Simulation summary

DFT (LDA) predicts that Na2SeS in P6_3mc (remark: doubtful) has a harmonic average of the effective mass of holes over crystal directions of 0.542 m_e. HSE12 predicts that Mg5BeNiO8 in Immm has a harmonic average of the effective mass of holes over crystal directions of 1.347 m_e, a G_Hill of 106.3 GPa, a VRH Young's modulus of 262.5 GPa, a Γ-point frequency of the computational cell's topmost phonon branch of 662.6 cm⁻¹, a Voigt-Reuss-Hill Poisson ratio ν_VRH of 0.235 and a longitudinal wave speed cL in a polycrystal of 8.885 km/s. TASK predicts that Li2RaSnSe4 in I-42m has a harmonic average of the effective mass of holes over crystal directions of 0.903 m_e. DFT (LDA) predicts that Pb6SeS2Br6 in C2/m has a harmonic average of the effective mass of holes over crystal directions of 0.497 m_e. DFT-r2SCAN gives KInSe in Cmcm (remark: doubtful: the gap is so narrow that the bands may be inverted) a harmonic average of the effective mass of holes over crystal directions of 0.065 m_e. DFT-r2SCAN predicts that Rb2Cs2Au8As3P in C222 has a harmonic average of the effective mass of holes over crystal directions of 0.384 m_e, a median optical transition energy of 2.632 eV and a RbCsAu4P2–RbCsAu4As2 mixing energy (I-4m2 endmembers as reference) of 0.969 meV/atom. DFT-PBEsol predicts that KNaCu2Te2 in P-3m1 has a harmonic average of the effective mass of holes over crystal directions of 0.165 m_e, a G_Hill of 20.59 GPa, a VRH Young's modulus of 51.54 GPa, an elastic stiffness coefficient c11 of 105.0 GPa and an elastic stiffness coefficient c12 of 41.53 GPa. DFT-r2SCAN gives a sheet of ScSeCl in Pmmn (1L) a harmonic average of the effective mass of holes over crystal directions of 0.368 m_e. DFT-r2SCAN gives CdZn4S3Te2 in Imm2 a harmonic average of the effective mass of holes over crystal directions of 0.538 m_e. v2-sregTM predicts that Sr4Se3Te in Pmmm has a harmonic average of the effective mass of holes over crystal directions of 0.461 m_e. HSEsol predicts that Zn2HfGeO6 in R3 (remark: doubtful) has a harmonic average of the effective mass of holes over crystal directions of 1.285 m_e. DFT-PBEsol gives Rb4I3BrF4 in Amm2 a harmonic average of the effective mass of holes over crystal directions of 1.246 m_e and a RbIF–RbBrF mixing energy (I4/mmm endmembers as reference) of -4.396 meV/atom. r2SCAN+rVV10 gives BiSb3P4S4 in P1 a harmonic average of the effective mass of holes over crystal directions of 0.386 m_e. r2SCAN+rVV10 gives K2MnI5 in I4mm (remark: doubtful) a harmonic average of the effective mass of holes over crystal directions of 0.252 m_e. PBEsol+D3(BJ) gives Ag2B2SSe3 in C2 (remark: doubtful) a harmonic average of the effective mass of holes over crystal directions of 0.723 m_e. MS1 gives CaSn2Te3 in Immm a harmonic average of the effective mass of holes over crystal directions of 0.102 m_e.